DFT results

r2SCAN+rVV10 gives atomic hydrogen on clean a-InGaZnO4 (adsorbate density 0.86 nm^-2) (remark: a self-trapped state could be lower; the gap nearly closes, so it's sensitive to the cell and method; one small patch, and a learned potential made the glass) a net Bader charge on the adsorbate of 0.62 e, a vacuum level shift on adsorption of -0.89 eV and a magnitude of the adsorbate's Hirshfeld spin moment of 0.00 μB.